Computed values

Co₅IrSc₆ (C2/m) was studied in LDA, where its density of states within about 0.4 eV of the Fermi level equals 0.524 states/eV per atom.
Within rev-vdW-DF2, Al substituting for Zn in YRuZn2 (I4/mmm) (1 in 16) is found to have a density of states within about 0.4 eV of the Fermi level of 0.393 states/eV per atom.
Within PBEsol, Ag substituting for Cu (site 1 of 3) in Zr2NiCu3Si4 (P-4m2) (1 in 12) is found to have a density of states within about 0.4 eV of the Fermi level of 0.249 states/eV per atom.
GaGeInTe₃ (P3m1) was studied in HSE06, where its density of states within about 0.4 eV of the Fermi level equals 0.331 states/eV per atom.